Calculations on the (010) GaBiSe3 surface (P21/m, No. 11) (thickness t = 15.6 Å) with EV93 (remark: doubtful: the cells may differ in a second way, such as a distortion that only some of them made, so their differences needn't come from the stated change) yield an electron affinity of 3.68 eV. With HSE06, we obtain for the (110) AuNaC2 surface (P4/mmm, No. 123) (thickness t = 10.5 Å) an electron affinity of 3.65 eV. Calculations on the (010) PtSnO4 surface (Cmmm, No. 65) (thickness t = 9.9 Å) with HSE06 yield an electron affinity of 6.52 eV. Calculations on the (11-20) ZnCdMgSe3 surface (P3m1, No. 156) (thickness t = 8.3 Å) with PBEsol yield an electron affinity of 3.98 eV. Calculations on the (100) SnCd2SiP4 surface (I-4, No. 82) (thickness t = 14.4 Å) with r2SCAN yield an electron affinity of 3.95 eV. Calculations on a nanosheet of Pt4SSe4Te3 (Pm, No. 6) (1 monolayer) with rVV10 (remark: doubtful) yield an electron affinity of 4.60 eV. With rVV10, we obtain for a nanosheet of HfSn2SiO6 (R3, No. 146) (layer count 2) (remark: doubtful) an electron affinity of 2.63 eV. With HSE06+D3(BJ), we obtain for a nanosheet of Zr2HfS3Te3 (P1, No. 1) (layer count 3) (remark: doubtful) an electron affinity of 4.96 eV. Calculations on the (010) surface of CdZnO2 (Pna21) (3.4 Å film) with HLE16 yield an electron affinity of 4.56 eV. Calculations on a (010) film of NaGaO2 (about 7 Å thick, with Cu for the outermost Na) with HSE06 yield an electron affinity of 3.57 eV. With HSE06, we obtain for a (001) film of CaTiF6 (about 8 Å thick) an electron affinity of 4.19 eV. With PBEsol, we obtain for the (010) Sr6S5Se surface (C2/m, No. 12) (thickness t = 12.7 Å) an electron affinity of 2.05 eV. With LDA, we obtain for a (100) thin film of Rb2PBr5 (approximately 12 Å thick, indexed in the ordered unit cell, with Cl on the outermost Br sites) an electron affinity of 3.47 eV. With r2SCAN, we obtain for the (001) TiMnF6 surface (Fm-3m, No. 225) (thickness t = 7.9 Å) an electron affinity of 5.15 eV. With sX-LDA, we obtain for a nanosheet of PtS2 (Pbca, No. 61) (layer count 2) an electron affinity of 3.96 eV. With LDA, we obtain for a (100) thin film of Tl3Na2Br5 (approximately 13 Å thick, indexed in the ordered unit cell, with In on the outermost Tl sites) an electron affinity of 3.62 eV. With PBEsol, we obtain for the (100) HgRb2GeSe4 surface (I-4, No. 82) (thickness t = 15.5 Å) an electron affinity of 3.95 eV. Calculations on the (001) Au2RbAsS4 surface (I222, No. 23) (thickness t = 8.6 Å) with HISS yield an electron affinity of 3.30 eV. Calculations on a nanosheet of SbP (R3m, No. 160) (1 monolayer) with TASK (remark: doubtful) yield an electron affinity of 2.76 eV. Calculations on the (100) HfGeO4 surface (P-421m, No. 113) (thickness t = 6.9 Å) with HISS yield an electron affinity of 3.51 eV. Calculations on a (110) thin film of CaBa2TeO6 (~12 Å thick, outermost O replaced by S) with PBEsol yield an electron affinity of 3.79 eV. Calculations on the (010) surface of ZrTiTe3 (P21/m) (5.7 Å film) with r2SCAN yield an electron affinity of 4.69 eV. Calculations on a (001) thin film of PbF3 (film thickness ~9 Å) with r2SCAN yield an electron affinity of 5.42 eV. Calculations on the (100) surface of InGa2Al3P6 (C2) (5.9 Å film) with HSE06 yield an electron affinity of 4.87 eV. With r2SCAN, we obtain for a sheet of AuCoF6 an electron affinity of 7.29 eV. Calculations on a nanosheet of GaIn3Se3S with LDA yield an electron affinity of 4.78 eV. Calculations on the (110) InHBr surface (C2/m, No. 12) (thickness t = 12.7 Å) with optB88-vdW (remark: doubtful: the cells may differ in a second way, such as a distortion that only some of them made, so their differences needn't come from the stated change) yield an electron affinity of 3.33 eV. With HISS, we obtain for the (110) CrSr2BaF8 surface (P-1, No. 2) (thickness t = 3.5 Å) an electron affinity of 1.46 eV. With HISS, we obtain for the (100) HgCd2S2Se surface (Cmc21, No. 36) (thickness t = 12.6 Å) an electron affinity of 4.27 eV. With r2SCAN, we obtain for the (010) ScSbTe3 surface (Pnma, No. 62) (thickness t = 4.2 Å) an electron affinity of 4.38 eV. Calculations on the (110) PbBrI surface (Pnma, No. 62) (thickness t = 10.0 Å) with HSEsol yield an electron affinity of 3.28 eV. With r2SCAN, we obtain for a (10-10) film of BaO (about 8 Å thick, with Sr for the outermost Ba) an electron affinity of 1.27 eV.